crystal, symmetry, system, theory, substitution energy [eV]
NiRuCuAl, F-43m, "Fe substituting for Ni, 1 in 8", PBE, -0.33
D019 Ti3Ga, P63/mmc, "W substituting for Ti, 1 in 18", MACE-MPA-0 (machine-learned potential), 0.22